First-principles data

Formula, Case, Method, Remark, Mean length of the O-Ti bonds to the surface [Å], Mean Bader charge of a molecule's largest adsorbed fragment [e], Change in the cell's dipole moment from the uninhibited surface (positive if its positive end points outward) [e Å]
amorphous TiO2 with 4.1 OH per nm², "inhibitor layer of acetylacetone (enol) (bound by Hacac + OH* → C5H7O2* + H2O), 1.46 nm² cell, 0.7 molecules per nm²", r2SCAN+rVV10, one patch of a glass that a learned potential made; sensitive to the site, 1.99, -0.54, 0.57
clean (100) surface of TiN, "inhibitor layer of butyltrihydroxysilane (bound by Si(nBu)(OH)3 → SiC4H11O3* + ½ H2), in-plane cell area 1.78 nm², areal density of 0.6 molecules/nm²", r2SCAN+rVV10, its electronic state is in doubt, 2.08, -0.74, -0.08